Compound	Symmetry	System	Functional	Remark	Result
Nb2Sn	I4/mmm, No. 139	-	HSE	doubtful: it includes the strain energy of another functional's geometry	formation energy per atom -0.25 eV/atom
CaInNSr	Cmcm, No. 63	-	SevenNet-l3i5 (machine-learned potential)	-	formation energy per atom -0.65 eV/atom
Al5CoNbRu5	I-4m2, No. 119	at 12 GPa	PET-MAD-S 1.6 (machine-learned potential)	-	volume 12.8 Å³ per atom
Hf2TiGeO8	Cmmm	-	SG4	-	calculated min. direct gap 1.669 eV